{"compound": "single Au adatom on suspended graphene containing a H-passivated divacancy, one H on each of its 4 edge atoms", "method": "rev-vdW-DF2 on r²SCAN+rVV10 geometries", "remark": "the same calculation in r2SCAN+rVV10 missed its lab check", "binding energy (at its deepest site, against the free atom, positive if bound) [eV]": 0.86, "energy relative to the free atom (at the transition state for passing through) [eV]": 1.27, "energy relative to an adatom on the pristine sheet (at its deepest site) [eV]": -0.49, "energy relative to an adatom on the pristine sheet (at the transition state for passing through) [eV]": 1.64}